DFT results

[r2SCAN+rVV10] Im-3 IrP3(100) on Pm-3m BaSnO3(100): work of separation = 1.59 J/m², shortest distance across = 1.62 Å, interface dipole = 1.38 eV
[r2SCAN+rVV10] rhombohedral InBO₃(101̄1)/β-TeO₃(011̄2) stack: work of separation = 1.75 J/m², shortest distance across = 1.91 Å, interface dipole = -1.12 eV
[r2SCAN+rVV10] Fm-3m Pt(100) on Fd-3m Fe3O4(100): work of separation = 2.58 J/m², shortest distance across = 2.41 Å, contact potential = 1.90 eV
[r2SCAN+rVV10] Pnma K2SO4(100) on P42/mnm SnO2(101): work of separation = 0.563 J/m², shortest distance across = 2.09 Å, interface dipole = -1.20 eV